monoclinic In₃AlGa₂Zn₃O₁₂ (Cm, no. 8) was studied in PBEsol, where its ρ_calc equals 6.156 g/cm^3, its mean distance to the closest neighbouring atom equals 1.964 Å, its a-axis length equals 5.713 Å, its unit cell dimension b equals 9.894 Å, its c-axis lattice parameter equals 8.790 Å and its conventional unit cell angle β equals 102.5 deg.

Within PBEsol, tetragonal AlInN₂ (P-4m2, no. 115) is found to have a ρ_calc of 5.518 g/cm^3, a mean distance to the closest neighbouring atom of 1.977 Å, an In–neighbour distance averaged over the 4 closest atoms of 2.136 Å and an Al–neighbour distance averaged over the 4 closest atoms of 1.924 Å.

Within r2SCAN, monoclinic HfZrTi₂Ge₄Si₄ (C2, no. 5) is found to have a ρ_calc of 6.628 g/cm^3, a mean distance to the closest neighbouring atom of 2.629 Å, an a-axis length of 8.848 Å, a unit cell dimension b of 8.637 Å, a c-axis lattice parameter of 5.038 Å and a conventional unit cell angle β of 90.07 deg.

Within rev-vdW-DF2, monoclinic Sn₂Ge₂SeS₂Te (Pm, no. 6) is found to have a ρ_calc of 5.295 g/cm^3, a mean distance to the closest neighbouring atom of 2.607 Å, an a-axis length of 4.694 Å, a unit cell dimension b of 3.973 Å, a c-axis lattice parameter of 10.99 Å and a conventional unit cell angle β of 90.54 deg.

Within PBE+D3(BJ), trigonal Hf₂Sn₃S₅Se₅ (P3m1, no. 156) is found to have a ρ_calc of 5.931 g/cm^3, a mean distance to the closest neighbouring atom of 2.622 Å, an a-axis length of 3.716 Å, a c-axis lattice parameter of 29.70 Å and a Hf–neighbour distance averaged over the 6 closest atoms of 2.592 Å.

tetragonal Be₃B₂O₆ (P4₂/mnm, no. 136) was studied in PBEsol, where its ρ_calc equals 3.160 g/cm^3, its mean distance to the closest neighbouring atom equals 1.541 Å, its a-axis length equals 4.337 Å, its c-axis lattice parameter equals 8.082 Å and its Be–neighbour distance averaged over the 6 closest atoms equals 1.960 Å.

Within PBEsol, orthorhombic Ga₄CO₄ (Cmc2₁, no. 36) is found to have a ρ_calc of 4.803 g/cm^3, a mean distance to the closest neighbouring atom of 1.879 Å, an a-axis length of 5.965 Å, a unit cell dimension b of 8.787 Å, a c-axis lattice parameter of 9.365 Å and a Ga–neighbour distance averaged over the 4 closest atoms of 1.907 Å.

Within PBE, rhombohedral Hf₃SiO₈ (R-3, no. 148) is found to have a ρ_calc of 9.008 g/cm^3, a mean distance to the closest neighbouring atom of 1.921 Å and a Hf–neighbour distance averaged over the 6 closest atoms of 2.141 Å.

Al2GaSe2S (Cm) was studied in PBE+D3(BJ), where its ρ_calc equals 3.700 g/cm^3, its mean distance to the closest neighbouring atom equals 2.396 Å, its a-axis length equals 19.11 Å, its unit cell dimension b equals 3.687 Å, its c-axis lattice parameter equals 9.060 Å and its conventional unit cell angle β equals 118.1 deg.

Co3Ge2SeS (R3m) was studied in PBEsol, where its ρ_calc equals 7.510 g/cm^3, its mean distance to the closest neighbouring atom equals 2.255 Å, its a-axis length equals 5.121 Å, its c-axis lattice parameter equals 12.65 Å, its Se–neighbour distance averaged over the 3 closest atoms equals 2.245 Å and its S–neighbour distance averaged over the 3 closest atoms equals 2.111 Å.

Within LDA, monoclinic InAlO₃ (C2/m, no. 12) is found to have a ρ_calc of 5.934 g/cm^3, a mean distance to the closest neighbouring atom of 1.911 Å, an a-axis length of 11.13 Å, a unit cell dimension b of 3.027 Å, a c-axis lattice parameter of 6.494 Å and a conventional unit cell angle β of 103.9 deg.

trigonal HgSbAsO₆ (P312, no. 149) was studied in PBE, where its ρ_calc equals 7.002 g/cm^3, its mean distance to the closest neighbouring atom equals 1.956 Å, its a-axis length equals 5.166 Å, its c-axis lattice parameter equals 5.061 Å, its As–neighbour distance averaged over the 6 closest atoms equals 1.880 Å and its Sb–neighbour distance averaged over the 6 closest atoms equals 2.014 Å.

monoclinic HfZrTi₂O₈ (Cm, no. 8) was studied in PBEsol, where its ρ_calc equals 5.358 g/cm^3, its mean distance to the closest neighbouring atom equals 1.948 Å, its a-axis length equals 10.84 Å, its unit cell dimension b equals 3.915 Å, its c-axis lattice parameter equals 7.699 Å and its conventional unit cell angle β equals 110.5 deg.

Experimentally, TiZrO4 (orthorhombic, Pbcn) has a density of 5.06 g/cm³. Within PBE, TiZrO4 (Pc) is found to have a ρ_calc of 5.023 g/cm^3, a mean distance to the closest neighbouring atom of 1.921 Å, an a-axis length of 4.995 Å, a unit cell dimension b of 4.998 Å, a c-axis lattice parameter of 5.412 Å and a conventional unit cell angle β of 96.34 deg.

Within PBEsol, rhombohedral MnFeCo₆Si₈ (R3, no. 146) is found to have a ρ_calc of 6.693 g/cm^3, a mean distance to the closest neighbouring atom of 2.284 Å, an a-axis length of 6.233 Å, a c-axis lattice parameter of 15.24 Å, a Fe–neighbour distance averaged over the 13 closest atoms of 2.523 Å and a Mn–neighbour distance averaged over the 13 closest atoms of 2.524 Å.

Within PBE, rhombohedral K₃ZnHg₂Sb₃ (R32, no. 155) is found to have a ρ_calc of 4.913 g/cm^3, a mean distance to the closest neighbouring atom of 3.072 Å, an a-axis length of 8.272 Å, a c-axis lattice parameter of 16.24 Å, a Hg–neighbour distance averaged over the 3 closest atoms of 2.820 Å and a Zn–neighbour distance averaged over the 3 closest atoms of 2.636 Å.

As measured, AgCl (Fm-3m) has a density of 5.56 g/cm³ (single crystal, 293 K). rock-salt AgCl was studied in PBEsol, where its ρ_calc equals 5.900 g/cm^3, its mean distance to the closest neighbouring atom equals 2.722 Å and its Cl–neighbour distance averaged over the 6 closest atoms equals 2.722 Å.

Within PBEsol, orthorhombic BaSrHf₂O₆ (Amm2, no. 38) is found to have a ρ_calc of 8.028 g/cm^3, a mean distance to the closest neighbouring atom of 2.198 Å, an a-axis length of 4.148 Å, a unit cell dimension b of 8.197 Å, a c-axis lattice parameter of 8.247 Å and a Hf–neighbour distance averaged over the 6 closest atoms of 2.075 Å.

cubic GeAs₃ (Im-3m, no. 229) was studied in PBE, where its ρ_calc equals 6.109 g/cm^3, its mean distance to the closest neighbouring atom equals 2.724 Å, its a-axis length equals 5.448 Å, its Ge–neighbour distance averaged over the 6 closest atoms equals 2.724 Å and its As–neighbour distance averaged over the 6 closest atoms equals 2.724 Å.

Within PBEsol, rhombohedral TiSn₃S₄TeSe₃ (R3m, no. 160) is found to have a ρ_calc of 5.061 g/cm^3, a mean distance to the closest neighbouring atom of 2.556 Å, an a-axis length of 7.610 Å, a Te–neighbour distance averaged over the 4 closest atoms of 3.024 Å and a Se–neighbour distance averaged over the 4 closest atoms of 2.838 Å.

Within r2SCAN+D3(BJ), Al8Te3Se3S2 (Pm) is found to have a ρ_calc of 3.535 g/cm^3, a mean distance to the closest neighbouring atom of 2.460 Å, an a-axis length of 6.608 Å, a unit cell dimension b of 3.826 Å, a c-axis lattice parameter of 16.72 Å and a conventional unit cell angle β of 90.79 deg.

trigonal Ba₂SrZr₃O₉ (P-3m1, no. 164) was studied in PBE, where its ρ_calc equals 5.761 g/cm^3, its mean distance to the closest neighbouring atom equals 2.279 Å, its a-axis length equals 5.964 Å, its c-axis lattice parameter equals 7.299 Å, its Ba–neighbour distance averaged over the 12 closest atoms equals 2.987 Å and its Sr–neighbour distance averaged over the 12 closest atoms equals 2.969 Å.

Within PBE, trigonal CaSiGe (P3m1, no. 156) is found to have a ρ_calc of 3.429 g/cm^3, a mean distance to the closest neighbouring atom of 2.669 Å, a Ge–neighbour distance averaged over the 3 closest atoms of 2.490 Å and a Si–neighbour distance averaged over the 3 closest atoms of 2.490 Å.

monoclinic HfZrTi₃MoN₆ (Cm, no. 8) was studied in PBEsol, where its ρ_calc equals 8.044 g/cm^3, its mean distance to the closest neighbouring atom equals 2.111 Å, its a-axis length equals 13.44 Å, its unit cell dimension b equals 3.053 Å, its c-axis lattice parameter equals 6.139 Å and its conventional unit cell angle β equals 103.4 deg.